Formula  Space group  Theory  Result
NaNpCl5  C2/c  r2SCAN+rVV10  sizes of spin moments (with spin-orbit coupling, Np) 2.69 μB; net spin moment (with spin-orbit coupling) 2.87 μB per formula unit
FeNi₆Au  P4/mmm  r²SCAN  sizes of spin moments (with spin-orbit coupling, Fe) 3.13 μB; sizes of spin moments (with spin-orbit coupling, Ni) 0.76 μB; net spin moment (with spin-orbit coupling) 7.20 μB per formula unit
MnAgAu₄Al₂  R-3m  r²SCAN  sizes of spin moments (with spin-orbit coupling, Mn) 4.02 μB
CaYbInSe₄  Pnma  r2SCAN+rVV10  sizes of spin moments (with spin-orbit coupling, Yb) 0.60 μB
La₂AlSn  P2₁/m  r²SCAN  sizes of spin moments (with spin-orbit coupling, La) 0.17 μB; net spin moment (with spin-orbit coupling) 0.98 μB per formula unit
KCuOsBr₆  P312  r2SCAN+rVV10  sizes of spin moments (with spin-orbit coupling, Cu) 0.31 μB; sizes of spin moments (with spin-orbit coupling, Os) 0.85 μB; net spin moment (with spin-orbit coupling) 1.85 μB per formula unit
La2TaRh3As4  P-4m2  r²SCAN  sizes of spin moments (with spin-orbit coupling, Ta) 0.34 μB; net spin moment (with spin-orbit coupling) 0.77 μB per formula unit
potassium hexachlorotungstate(V)  C2/c  r2SCAN+U+rVV10  sizes of spin moments (with spin-orbit coupling, W) 0.61 μB
CmIrH₆  R-3m  r²SCAN  sizes of spin moments (with spin-orbit coupling, Cm) 6.39 μB
YbTcSi₂O₇  C2  r²SCAN  sizes of spin moments (with spin-orbit coupling, Yb) 0.45 μB; sizes of spin moments (with spin-orbit coupling, Tc) 1.43 μB
Eu₃ReO₆  P2₁/c  r²SCAN  sizes of spin moments (with spin-orbit coupling, Re) 1.06 μB; net spin moment (with spin-orbit coupling) 21.87 μB per formula unit
LaCoSn₂  Cmcm  r²SCAN  sizes of spin moments (with spin-orbit coupling, Co) 1.19 μB
Rb₂NpI₄Cl₂  C2/m  r2SCAN+rVV10  sizes of spin moments (with spin-orbit coupling, Np) 2.77 μB
Ti8VSn2  Immm  r²SCAN  sizes of spin moments (with spin-orbit coupling, V) 1.27 μB
BaUTe₆  P2₁/c  r2SCAN+rVV10  sizes of spin moments (with spin-orbit coupling, U) 2.01 μB
MnPuO₄  Cmmm  r2SCAN+U  sizes of spin moments (with spin-orbit coupling, Mn) 3.53 μB; sizes of spin moments (with spin-orbit coupling, Pu) 2.54 μB; sizes of spin moments (with spin-orbit coupling, O) 0.11 μB; net spin moment (with spin-orbit coupling) 6.87 μB per formula unit